When SnGe$_3$ (space group No. 164) ((0001) in-plane biaxial strain of +3%) is calculated with DFT (PBE), the ΔE vs. the undeformed cell is 17.02 meV atom⁻¹ and the average in-plane stress (tensile positive) is 3.210 GPa.
We ran DFT (PBEsol) on Ru$_2$BiAsO$_6$ (space group No. 146) (+1% (0001) biaxial strain, out-of-plane dimension fixed) and found that its ΔE vs. the undeformed cell is 2.694 meV atom⁻¹ and its average in-plane stress (tensile positive) is 4.076 GPa.
When AgNi (space group No. 166) (+1.5% axial strain in the [0001] direction) is calculated with EAM (force field), the ΔE vs. the undeformed cell is 1.464 meV atom⁻¹ and the uniaxial stress (tension positive) is 2.179 GPa.
When thortveitite-type scandium disilicate ((001) in-plane biaxial strain of +3%) is calculated with PET-MAD-S 1.6 (machine-learned potential), the ΔE vs. the undeformed cell is 14.74 meV atom⁻¹ and the average in-plane stress (tensile positive) is 6.689 GPa.